Relaxed structures from a DFT study of Cu on In's site at the In core of the 90° Shockley partial in InP (F-43m)

They can include metastable forms and reference structures, such as a clean host or a free molecule. Learned potentials proposed many of the starting structures, and made any amorphous part.

The defect in the dipole's cell (CuIn287P288), relaxed in r2SCAN:
576
Lattice="20.4103 -20.5032 0.021 22.9027 20.5032 -0.0398 0 0 16.707" pbc="T T T"
In 25.918 -13.218 0.011
P 11.42 -10.669 0.016
P 25.88 -10.665 0.003
In 21.096 -9.825 0.004
In 28.291 -9.844 0.017
P 21.138 -7.264 0.006
P 28.306 -7.281 0.01
In 16.334 -6.391 0.004
In 23.549 -6.402 0.005
In 30.701 -6.439 0.029
P 30.781 -3.869 0.011
P 37.693 -3.93 -0.003
P 16.475 -3.837 0.005
P 23.693 -3.839 0.001
In 18.923 -2.983 0.008
In 26.1 -2.964 -0.006
P 19.325 -0.446 0.025
In 21.738 0.439 -0.006
P 36.881 2.936 -0.011
P 22.06 2.987 -0.001
P 14.976 3.108 0.008
In 10.34 3.894 -0.005
In 17.349 3.899 0.007
In 24.478 3.86 -0.008
P 17.433 6.442 0.013
P 24.595 6.416 -0.004
P 31.884 6.358 0.036
In 12.649 7.244 -0.012
In 34.309 7.249 -0.011
In 19.821 7.277 0
In 27.015 7.26 -0.001
P 12.645 9.791 -0.007
P 19.837 9.829 0.006
P 27.052 9.822 -0.009
In 15.036 10.622 0.037
In 22.23 10.687 -0.01
In 29.472 10.678 0.002
P 22.178 13.245 -0.018
P 29.442 13.242 -0.024
In 17.389 14.023 -0.003
In 24.581 14.095 -0.028
In 31.866 3.778 0.111
P 15.005 13.174 0.09
In 14.495 0.598 0.209
In 33.184 -3.092 0.289
P 33.934 -0.617 0.899
In 11.978 0.777 1.435
P 36.007 -0.63 1.739
In 12.667 -6.27 2.044
P 12.732 -3.68 1.963
P 30.048 -0.5 2.006
In 4.686 0.437 2.05
In 25.377 0.443 1.996
In 40.853 0.448 2.034
In 23.225 17.51 2.041
P 22.851 20.058 2.038
P 17.631 -17.507 2.083
In 20.044 -16.647 2.087
P 19.919 -14.094 2.089
P 27.113 -14.077 2.076
In 15.033 -13.265 2.094
In 22.329 -13.244 2.089
P 15.038 -10.685 2.092
P 22.291 -10.687 2.089
P 29.456 -10.722 2.094
In 31.853 -9.911 2.101
In 10.217 -9.768 2.108
In 17.467 -9.824 2.095
In 24.694 -9.828 2.092
P 31.843 -7.368 2.096
P 17.518 -7.257 2.103
P 24.723 -7.271 2.089
P 10.234 -7.18 2.09
In 19.946 -6.406 2.097
In 27.124 -6.43 2.09
P 27.227 -3.868 2.079
P 5.208 -3.838 2.091
P 20.096 -3.845 2.104
In 36.513 -3.145 2.101
In 7.637 -2.979 2.116
In 22.521 -2.97 2.086
In 29.622 -3.043 2.096
In 15.267 -2.927 2.072
P 7.139 -0.443 2.085
P 22.934 -0.428 2.067
In 18.211 0.432 2.137
P 4.433 2.987 2.064
P 18.481 2.982 2.096
P 25.703 2.99 2.066
In 35.546 3.72 2.076
In 20.878 3.848 2.091
In 28.158 3.821 2.073
In 6.83 3.877 2.078
In 13.697 3.95 2.054
P 35.51 6.317 2.065
P 20.996 6.405 2.09
P 28.241 6.39 2.081
P 13.829 6.482 2.096
In 9.13 7.218 2.126
In 30.675 7.236 2.129
In 16.226 7.259 2.101
In 23.395 7.272 2.086
P 16.242 9.807 2.12
P 23.431 9.832 2.081
P 30.707 9.818 2.091
In 18.629 10.658 2.096
In 25.84 10.686 2.078
P 18.584 13.213 2.095
P 25.804 13.248 2.065
In 20.968 14.083 2.074
In 28.218 14.105 2.066
P 20.839 16.641 2.053
In 34.222 -6.547 2.226
P 15.817 -0.431 2.159
P 33.034 2.883 2.249
P 11.328 3.119 2.171
P 34.166 -4.004 2.41
In 32.351 0.413 2.649
P 12.043 -0.315 3.927
P 39.568 -0.439 4.05
In 28.826 0.425 4.039
In 37.086 0.426 3.987
In 11.608 -2.84 4.12
P 26.44 -0.442 4.133
In 1.147 0.436 4.145
In 7.81 0.803 4.146
P 14.875 2.999 4.131
P 36.854 2.971 4.145
P 8.17 3.228 4.136
In 39.294 3.84 4.124
Cu 10.354 3.92 4.09
P 10.268 6.209 4.135
P 24.441 16.647 4.134
In 19.637 17.523 4.13
P 21.244 -17.518 4.172
In 23.647 -16.661 4.17
P 16.28 -14.103 4.176
P 23.52 -14.109 4.175
In 25.923 -13.259 4.168
In 18.703 -13.247 4.175
P 11.422 -10.681 4.19
P 18.68 -10.687 4.177
P 25.863 -10.704 4.175
In 28.267 -9.884 4.174
In 13.835 -9.766 4.17
In 21.097 -9.834 4.177
P 21.142 -7.275 4.178
P 28.25 -7.338 4.179
P 13.861 -7.179 4.151
In 30.661 -6.599 4.19
In 16.315 -6.364 4.188
In 23.549 -6.408 4.175
In 9.027 -6.271 4.181
P 30.641 -4.072 4.168
P 37.703 -3.908 4.203
P 16.428 -3.802 4.197
P 23.686 -3.85 4.171
P 9.06 -3.665 4.171
In 3.941 -2.996 4.171
In 18.896 -2.966 4.185
In 26.091 -2.991 4.165
P 3.562 -0.45 4.159
P 19.332 -0.432 4.244
In 14.571 0.446 4.193
In 21.768 0.436 4.182
P 29.355 2.946 4.184
P 22.075 2.986 4.17
In 17.274 3.828 4.172
In 24.494 3.853 4.158
P 31.88 6.35 4.24
P 17.397 6.387 4.186
P 24.611 6.416 4.166
In 12.56 7.239 4.17
In 19.791 7.244 4.176
In 34.311 7.234 4.16
In 27.029 7.274 4.166
P 12.629 9.796 4.179
P 19.825 9.802 4.179
P 27.076 9.844 4.162
In 15.031 10.594 4.214
In 22.218 10.672 4.17
In 29.498 10.721 4.171
P 22.175 13.232 4.161
P 29.503 13.303 4.151
In 17.387 14.036 4.188
In 24.575 14.089 4.152
In 31.849 3.77 4.331
P 15.022 13.141 4.266
In 32.926 -3.128 4.489
P 32.25 -0.636 5.128
P 30.171 -0.633 5.95
P 11.344 3.247 6.044
P 36.122 -0.502 6.132
In 40.824 0.435 6.138
In 11.412 0.782 6.105
In 9.132 7.228 6.143
In 29.582 -3.129 6.24
In 7.647 -2.96 6.228
P 7.156 -0.418 6.248
In 25.349 0.457 6.248
P 4.44 2.991 6.231
In 6.831 3.89 6.187
In 13.779 3.897 6.241
In 28.124 3.852 6.245
P 13.83 6.446 6.239
In 25.845 10.684 6.25
P 25.81 13.248 6.238
In 20.972 14.093 6.246
In 28.225 14.108 6.234
P 20.838 16.654 6.221
In 23.226 17.522 6.219
P 22.859 20.072 6.18
P 17.611 -17.515 6.255
In 20.032 -16.659 6.257
P 19.91 -14.103 6.265
P 27.116 -14.067 6.261
In 22.322 -13.253 6.261
In 15.075 -13.221 6.264
P 15.054 -10.654 6.254
P 22.283 -10.694 6.267
P 29.459 -10.712 6.257
In 31.851 -9.885 6.284
In 10.219 -9.775 6.278
In 17.483 -9.815 6.264
In 24.686 -9.836 6.258
P 17.532 -7.255 6.26
P 24.709 -7.28 6.266
P 31.844 -7.341 6.302
P 10.232 -7.186 6.273
In 27.113 -6.457 6.268
In 19.957 -6.405 6.265
In 12.672 -6.304 6.262
P 27.19 -3.9 6.265
P 5.22 -3.832 6.251
P 20.104 -3.85 6.26
P 12.74 -3.715 6.266
In 36.506 -3.052 6.274
In 22.528 -2.979 6.261
In 15.247 -2.902 6.304
P 22.94 -0.438 6.264
In 4.703 0.442 6.252
In 18.072 0.44 6.305
P 18.465 2.98 6.26
P 25.684 3.002 6.256
In 20.874 3.839 6.253
In 35.64 3.843 6.275
P 20.995 6.4 6.261
P 28.231 6.412 6.262
P 35.559 6.404 6.25
In 16.222 7.252 6.274
In 23.398 7.266 6.253
In 30.662 7.262 6.305
P 16.242 9.802 6.3
P 23.435 9.828 6.255
P 30.701 9.836 6.267
In 18.632 10.649 6.266
P 18.595 13.202 6.266
In 34.234 -6.535 6.367
P 15.59 -0.357 6.398
P 33.22 2.94 6.429
P 34.19 -3.988 6.485
In 33.842 0.463 6.819
P 10.565 -0.465 8.142
In 29.122 0.433 8.193
In 37.361 0.404 8.163
P 21.246 -17.518 8.34
In 23.649 -16.657 8.336
P 23.527 -14.1 8.346
In 25.918 -13.211 8.327
P 25.88 -10.659 8.347
In 28.29 -9.838 8.335
P 13.894 -7.228 8.329
P 16.481 -3.836 8.347
In 26.1 -2.964 8.346
In 11.298 -2.947 8.277
P 39.749 -0.453 8.268
P 19.336 -0.445 8.338
P 26.634 -0.433 8.263
In 1.149 0.434 8.319
In 21.747 0.441 8.328
P 36.883 2.937 8.342
P 7.964 3.046 8.313
P 22.063 2.989 8.345
P 29.389 2.975 8.312
P 14.989 3.119 8.339
In 10.353 3.929 8.267
In 24.481 3.863 8.342
In 39.298 3.854 8.317
P 24.597 6.419 8.348
P 10.254 6.47 8.306
In 34.308 7.249 8.343
In 12.656 7.259 8.331
P 12.649 9.802 8.343
P 27.054 9.827 8.345
In 22.237 10.694 8.344
P 29.444 13.248 8.333
P 22.188 13.254 8.335
In 17.392 14.026 8.349
In 24.592 14.107 8.328
P 24.467 16.666 8.306
In 19.641 17.494 8.317
P 16.284 -14.09 8.357
In 18.707 -13.237 8.356
P 11.419 -10.67 8.373
P 18.678 -10.676 8.357
In 13.846 -9.8 8.351
In 21.096 -9.825 8.355
P 21.139 -7.264 8.359
P 28.305 -7.276 8.356
In 8.955 -6.374 8.364
In 16.336 -6.392 8.351
In 23.55 -6.402 8.356
In 30.702 -6.437 8.377
P 30.781 -3.867 8.364
P 37.695 -3.928 8.351
P 8.864 -3.812 8.356
P 23.693 -3.839 8.354
In 3.977 -2.98 8.351
In 18.929 -2.982 8.354
P 3.597 -0.433 8.364
In 8.208 0.511 8.388
In 17.365 3.906 8.357
P 17.439 6.449 8.362
P 31.884 6.358 8.39
In 19.828 7.283 8.352
In 27.017 7.264 8.352
P 19.843 9.835 8.358
In 15.041 10.628 8.388
In 29.473 10.682 8.357
P 15.007 13.179 8.443
In 31.865 3.778 8.465
In 33.183 -3.091 8.641
In 14.535 0.613 8.569
P 33.932 -0.616 9.253
In 12.065 0.614 9.904
P 36.006 -0.628 10.09
P 12.764 -3.727 10.303
In 25.376 0.443 10.347
P 17.637 -17.504 10.432
In 20.051 -16.647 10.432
P 19.922 -14.094 10.438
P 27.088 -14.046 10.419
In 15.034 -13.265 10.448
In 22.332 -13.243 10.434
P 15.039 -10.684 10.446
P 22.291 -10.686 10.44
P 29.449 -10.67 10.437
In 31.861 -9.898 10.445
In 17.468 -9.822 10.447
In 24.694 -9.827 10.438
P 24.722 -7.269 10.442
In 19.946 -6.403 10.449
In 27.124 -6.429 10.439
In 12.678 -6.306 10.39
P 27.225 -3.868 10.432
In 22.522 -2.968 10.438
In 29.621 -3.043 10.448
In 15.29 -2.924 10.42
P 30.045 -0.499 10.361
P 22.931 -0.426 10.413
In 40.865 0.451 10.372
P 4.404 2.985 10.412
P 18.503 2.988 10.443
P 25.703 2.991 10.418
P 11.429 3.056 10.385
In 35.547 3.72 10.429
In 28.158 3.822 10.426
In 6.766 3.917 10.383
In 20.895 3.856 10.441
In 13.794 3.953 10.414
P 35.511 6.317 10.418
P 21.004 6.413 10.442
P 28.242 6.39 10.434
P 13.841 6.485 10.443
In 9.074 7.293 10.386
In 23.403 7.28 10.439
P 23.438 9.84 10.435
P 30.707 9.819 10.445
In 18.636 10.663 10.448
In 25.847 10.697 10.433
P 18.589 13.217 10.447
P 25.815 13.261 10.421
In 20.973 14.087 10.427
In 28.231 14.126 10.426
P 20.844 16.645 10.405
In 23.231 17.515 10.393
P 22.867 20.064 10.362
In 10.216 -9.767 10.465
P 31.844 -7.357 10.45
P 17.517 -7.254 10.455
P 10.234 -7.179 10.451
P 5.232 -3.815 10.451
P 20.095 -3.841 10.455
In 36.514 -3.142 10.453
In 7.654 -2.909 10.478
P 15.899 -0.434 10.477
In 4.796 0.446 10.463
In 18.274 0.433 10.466
In 30.675 7.237 10.482
In 16.245 7.266 10.452
P 16.247 9.813 10.472
In 34.225 -6.54 10.577
P 7.25 -0.368 10.561
P 33.034 2.883 10.602
P 34.166 -3.999 10.764
In 32.349 0.414 11.003
P 12.342 -0.43 12.251
In 37.089 0.428 12.336
P 39.572 -0.435 12.389
In 28.822 0.425 12.394
P 21.235 -17.516 12.524
In 23.636 -16.654 12.527
P 16.282 -14.101 12.529
P 23.513 -14.103 12.528
In 18.706 -13.246 12.527
In 25.909 -13.246 12.527
P 11.423 -10.681 12.544
P 18.681 -10.685 12.53
P 25.856 -10.695 12.531
In 28.255 -9.87 12.532
In 13.837 -9.768 12.527
In 21.098 -9.832 12.53
P 21.141 -7.272 12.532
P 28.248 -7.328 12.534
P 13.863 -7.183 12.514
In 30.661 -6.594 12.545
In 16.314 -6.363 12.54
In 23.549 -6.407 12.53
In 9.031 -6.239 12.54
P 30.64 -4.069 12.522
P 23.683 -3.848 12.526
P 9.066 -3.631 12.539
In 3.94 -2.989 12.526
In 18.9 -2.962 12.539
In 26.09 -2.992 12.52
In 11.643 -2.888 12.456
P 3.538 -0.448 12.49
P 26.434 -0.441 12.488
In 1.135 0.439 12.482
In 21.781 0.438 12.536
P 29.353 2.945 12.538
P 14.926 2.979 12.487
P 22.081 2.988 12.525
P 36.857 2.972 12.497
P 7.88 3.113 12.489
In 17.313 3.836 12.527
In 39.298 3.841 12.475
In 24.498 3.855 12.512
In 10.27 3.958 12.486
P 17.407 6.394 12.541
P 24.614 6.418 12.52
P 10.256 6.495 12.483
In 19.801 7.249 12.53
In 34.311 7.234 12.513
In 12.656 7.29 12.533
In 27.032 7.278 12.519
P 12.641 9.832 12.534
P 19.828 9.806 12.532
P 27.08 9.848 12.516
In 22.221 10.675 12.524
In 29.502 10.728 12.524
P 22.176 13.234 12.514
P 29.511 13.311 12.506
In 17.393 14.043 12.541
In 24.576 14.092 12.506
P 24.44 16.648 12.486
In 19.639 17.527 12.48
P 37.705 -3.903 12.555
P 16.432 -3.799 12.553
P 19.349 -0.43 12.599
In 14.735 0.412 12.57
P 31.88 6.35 12.594
In 15.049 10.613 12.569
P 15.027 13.155 12.62
In 8.38 0.6 12.696
In 31.848 3.769 12.685
In 32.925 -3.125 12.843
P 32.249 -0.635 13.482
In 10.85 0.611 14.013
P 30.17 -0.633 14.304
P 36.127 -0.501 14.484
In 40.812 0.435 14.485
P 22.839 20.069 14.517
P 17.607 -17.515 14.609
In 20.027 -16.658 14.613
P 19.909 -14.101 14.62
P 27.088 -14.061 14.627
In 22.321 -13.251 14.621
In 15.076 -13.219 14.62
P 15.054 -10.651 14.614
P 22.282 -10.693 14.622
P 29.45 -10.679 14.622
In 10.218 -9.77 14.629
In 17.484 -9.812 14.618
In 24.685 -9.836 14.622
P 17.529 -7.252 14.616
P 24.708 -7.28 14.623
P 10.233 -7.183 14.623
In 27.113 -6.458 14.63
In 19.955 -6.403 14.62
In 12.671 -6.296 14.625
P 5.203 -3.85 14.602
P 27.19 -3.901 14.621
P 20.101 -3.846 14.619
P 12.739 -3.712 14.639
In 29.582 -3.129 14.596
In 36.507 -3.05 14.627
In 22.526 -2.977 14.618
In 7.611 -2.919 14.6
P 6.982 -0.435 14.6
P 22.933 -0.436 14.63
In 4.621 0.437 14.608
In 25.344 0.457 14.607
P 4.39 2.989 14.601
P 18.475 2.981 14.624
P 25.683 3.001 14.612
P 11.424 3.051 14.55
In 20.881 3.839 14.611
In 35.642 3.843 14.628
In 6.768 3.896 14.611
In 13.819 3.856 14.593
In 28.123 3.851 14.599
P 13.832 6.414 14.603
P 20.997 6.4 14.617
P 28.231 6.412 14.615
P 35.561 6.404 14.603
In 16.223 7.243 14.632
In 9.077 7.276 14.598
In 23.399 7.263 14.607
P 23.432 9.824 14.609
P 30.702 9.836 14.619
In 18.63 10.644 14.621
In 25.842 10.677 14.603
P 18.591 13.197 14.619
P 25.802 13.238 14.592
In 20.968 14.09 14.599
In 28.216 14.099 14.586
P 20.832 16.651 14.573
In 23.219 17.519 14.57
In 31.854 -9.88 14.65
P 31.844 -7.337 14.656
In 34.235 -6.532 14.724
In 15.246 -2.906 14.662
In 18.111 0.438 14.678
In 30.662 7.262 14.658
P 16.239 9.794 14.655
P 34.191 -3.985 14.839
P 15.651 -0.373 14.798
P 33.221 2.94 14.783
In 33.845 0.462 15.172
P 10.562 -0.416 16.387
In 29.122 0.433 16.547
In 37.363 0.402 16.519
In 11.275 -2.874 16.627
P 39.751 -0.453 16.625
P 26.634 -0.433 16.619
In 8.177 0.449 16.647
P 21.232 -17.517 16.703
In 23.635 -16.653 16.713
P 16.284 -14.09 16.712
P 23.523 -14.098 16.709
In 18.707 -13.238 16.711
P 18.678 -10.676 16.711
In 13.843 -9.79 16.709
P 13.888 -7.215 16.696
In 8.953 -6.37 16.71
P 8.86 -3.813 16.697
In 3.956 -2.996 16.693
P 3.493 -0.46 16.703
In 1.079 0.432 16.68
P 7.953 3.003 16.67
P 29.389 2.975 16.666
In 39.296 3.854 16.673
P 10.25 6.443 16.676
P 24.448 16.652 16.659
In 19.638 17.493 16.671
